r2SCAN+rVV10 predicts that HgGaTeI (P3m1) has a mh* (harmonic average over directions) of 0.344 m_e.
SOGGA gives a (100) slab of PtCoZr₄ (I422) (film 6.5 angstroms in thickness) (remark: doubtful: it includes the strain energy of another functional's geometry) a specific surface energy of 2.13 J m⁻².
WC gives a (110) slab of iron(II) fluoride (C2/m) (film 12.0 angstroms in thickness) (remark: not the ground state) a magnetization M of 1.33 μB/atom.
GGA-PBEsol predicts that Co2Pd2Ni (I4mm) has a magnetization M of 0.92 μB/atom.
HSE predicts that Ba2Ga2O5 (C2/m) has a volume per atom of 15.0 A^3/atom.
GGA-PBEsol gives ruthenium-site palladium (site 1 of 2) in Al₄NiCoRu₂ (P4/mmm) (1/8 substitution) an a-axis length of 4.130 Å, a cell parameter along the c axis of 5.819 Å, an average bond length at the dopant site (8 nearest neighbors) of 2.582 Å and an atomic volume change ΔΩ/Ω0 of 0.535 %.
HSE gives Cr₃Hf₃AsP₂ (P6̄2m) a volume per atom of 14.5 A^3/atom.
r2SCAN+SOC gives Ti substituting for Rh in L12 TaRh3 (Pm-3m) (1 in 24) a near-Fermi-level density of states (DOS, window half-width ≈ 0.4 eV) of 0.565 states/eV per atom.
PET-OMat-S (machine-learned potential) gives a neutral vanadium-site vacancy (next to 8 V) in IrV₃ (Fm3̄m) (supercell size: 32 atoms, chemical potential limit: V-rich) a formation enthalpy of 1.69 eV.
PET-OMAD-S+D3(BJ) (machine-learned potential) gives a neutral sulfur antisite on the selenium site (6-fold site) in HfCu₂SSe₂ (P1̄) (24-atom cell, chemical potentials of the pure elements) a formation enthalpy of -0.50 eV.
LDA gives a (111) slab of Mg₆Si₂N (Fm3̄m) (film 9.8 angstroms in thickness) (remark: doubtful: it includes the strain energy of another functional's geometry) a specific surface energy of 0.86 J m⁻².
GGA-PBEsol gives Sn₄FeMn (I422) a volume per atom of 18.4 A^3/atom.